Simulation summary

| formula | space group | functional | remark | magnetization M [Bohr magnetons per atom] |
|---|---|---|---|---|
| Sc2GeTe | R-3m, No. 166 | r2SCAN+rVV10 | - | 0.0 |
| Ge2SbO6 | P42/mnm, No. 136 | r2SCAN+rVV10 | - | 0.0 |
| CuTe2 (copper ditelluride) | Pnma, No. 62 | PBEsol | - | 0.0 |
| AlB2-type YB2 | P6/mmm | r2SCAN | - | 0.0 |
| Bi4In8Ga4O21 | Cm | PBEsol | - | 0.0 |
| UB12 | Fm-3m | r2SCAN | - | 0.0 |
| La7AcO8Te2Se2 | Amm2, No. 38 | r2SCAN+rVV10 | - | 0.0 |
| LiTi2N3 | Immm, No. 71 | r2SCAN | - | 0.0 |
| Sc4Nb4C3N5 | R-3m, No. 166 | r2SCAN | - | 0.0 |
| Sc2SnTe3Se | R3m | r2SCAN | - | 0.0 |
| Fe2IrH6 | R-3m, No. 166 | r2SCAN | the magnetic order is undecided | 0.8 |
| NaPTeO5 | P-1, No. 2 | r2SCAN+rVV10 | - | 0.0 |
| Sr3LaBi3 | R3c, No. 161 | r2SCAN+rVV10 | - | 0.0 |
| Tl2SbTe | P4/mmm, No. 123 | r2SCAN | - | 0.0 |
| LiTa8W4N16 | P4/mmm, No. 123 | r2SCAN | - | 0.0 |
| Ti4GeB2N2 | P-6m2, No. 187 | r2SCAN | - | 0.0 |